Formula  System  Theory  Remark  Result
cubic aluminum phosphide (111)A/hexagonal zinc sulfide (0001)B [4H polytype]  -  r2SCAN+rVV10  -  work per unit area to separate the interface into two free surfaces 2.50 J/m²; shortest interatomic distance across the interface 2.26 Å; interfacial dipole -0.62 eV
phosphorus replacing silicon at the interface between TiSi(101) and Si(001)  1.69×10¹⁴ cm⁻²  HSE06  an idealized interface; the same calculation in r2SCAN failed its lab check  interface segregation energy E_seg with respect to bulk Si -1.00 eV; E_seg (relative to bulk TiSi) 0.03 eV; partition energy ΔE_part (TiSi − Si) -1.03 eV; ΔΦ_Bn (doped − undoped) -0.03 eV
I-42d CuGaS2(110) on F-43m GaP(110)  -  r2SCAN+rVV10 with HSE06 band edges  this method missed its lab check  CBM of the film relative to the substrate -0.21 eV
anti-CdI2-type tantalum hemicarbide (01−12)–scandium(0001) interface  -  r2SCAN+rVV10  -  reversible work per unit area to separate the interface into two free surfaces 3.68 J/m²; work of adhesion W_ad (at most 2γ_metal) 3.00 J/m²; contact angle 0 degrees; vertical distance across the interface 1.77 Å
interface between largely disordered La3Ir and a-Al2O3, interfacial oxygen 2 nm⁻²  -  r2SCAN  a learned potential made the glass  Φ_m,vac (separated metal slab) 2.783 eV; unrelaxed W_sep 3.451 J/m²
a-Y0.8Sr0.2O1.2N0.13/SiGe3 gate stack  -  dielectric-dependent PBE0  a learned potential made the glass; this method failed its lab check  calculated gate dielectric bandgap 4.175 eV
Fm-3m CaS(100) on Fd-3m Si(100)  -  r2SCAN+rVV10  -  work per unit area to separate the interface into two free surfaces 1.11 J/m²; shortest interatomic distance across the interface 2.34 Å; interfacial dipole -2.22 eV
cubic rubidium hydride (100)/orthorhombic KAs(001)  -  r2SCAN+rVV10  -  work per unit area to separate the interface into two free surfaces 0.25 J/m²; shortest interatomic distance across the interface 2.84 Å; interfacial dipole -0.14 eV